First-principles data

Calculations on La₂AuSi₂ in #12 with HSE yield an electronic density of states near the Fermi level (within about 0.4 eV) of 0.500 states/eV per atom.
Calculations on a substitutional As impurity at the Ga site in MnGaGe in #129 (substitution level 1/8) with PBEsol+SOC yield an electronic density of states near the Fermi level (within about 0.4 eV) of 0.614 states/eV per atom, a M_tot per cell of 10.49 μ_B, a maximum spin magnetic moment on a single atom of 1.617 μ_B and a magnitude of the largest atomic orbital magnetic moment of 0.023 μ_B.
Calculations on Hf₂MoPt in #225 with HSE yield an electronic density of states near the Fermi level (within about 0.4 eV) of 0.287 states/eV per atom.
Calculations on a neutral N-on-As antisite defect (site 1 of 2) in Al₄NAs₃ in #5 (48-atom supercell) with HSE yield an electronic density of states near the Fermi level (within about 0.4 eV) of 0.087 states/eV per atom.
With HISS, we obtain for a substitutional Ta impurity at the Zr site in Zr₂PdAl in #123 (substitution level 1/16) an electronic density of states near the Fermi level (within about 0.4 eV) of 0.578 states/eV per atom.
Calculations on a substitutional La impurity at the Y site in CaYSn₂ in #123 (25% La doping) with mTASK yield an electronic density of states near the Fermi level (within about 0.4 eV) of 0.463 states/eV per atom.
Calculations on a substitutional Mn impurity at the Ti site (site 1 of 2) in ZrTi₂N₃ in #164 (8.33% Mn doping) with GGA-PBEsol yield an electronic density of states near the Fermi level (within about 0.4 eV) of 0.410 states/eV per atom, a spin polarisation near the Fermi level of 9.40 %, a M_tot per cell of 3.974 μ_B and a maximum spin magnetic moment on a single atom of 3.198 μ_B.
With HSE, we obtain for a substitutional Bi impurity at the Si site in Co₃Al₃Si in #166 (substitution level 1/4) an electronic density of states near the Fermi level (within about 0.4 eV) of 0.254 states/eV per atom, a spin polarisation near the Fermi level of 16.42 % and a maximum spin magnetic moment on a single atom of 0.910 μ_B.
Calculations on Sr₂AuAg₃Al₄ in #21 with r²SCAN+SOC yield an electronic density of states near the Fermi level (within about 0.4 eV) of 0.452 states/eV per atom.
With GGA-PBEsol, we obtain for a substitutional O impurity at the N site (next to 3 Nb and 3 Ta) in TaNb₂CN₂ in #187 (substitution level 1/16) an electronic density of states near the Fermi level (within about 0.4 eV) of 0.312 states/eV per atom.
Calculations on a neutral Si vacancy defect (next to 6 Hf and 3 Ti) in HfTiSi in #157 (27-atom supercell) with optB88-vdW yield an electronic density of states near the Fermi level (within about 0.4 eV) of 0.744 states/eV per atom.
With HSE, we obtain for Ca₃Ta₃WN₇Cl in #160 (well-separated dopants) an electronic density of states near the Fermi level (within about 0.4 eV) of 0.193 states/eV per atom.
Calculations on a substitutional Zr impurity at the vanadium site in A15 V₃Ir (substitution level 1/24) with N12 yield an electronic density of states near the Fermi level (within about 0.4 eV) of 0.891 states/eV per atom.
With HSE12, we obtain for a neutral Se vacancy defect (site 1 of 6) in Hf₅S₂Se₆Te₂ in #156 (45-atom supercell) an electronic density of states near the Fermi level (within about 0.4 eV) of 0.224 states/eV per atom.
Calculations on a substitutional Bi impurity at the Te site (site 1 of 3) in a sheet of V₂Te₃ (16.7% Bi doping) with HSE yield an electronic density of states near the Fermi level (within about 0.4 eV) of 0.243 states/eV per atom.
Calculations on MgZnSn in Cmc21 with GAM (remark: doubtful) yield an electronic density of states near the Fermi level (within about 0.4 eV) of 0.305 states/eV per atom.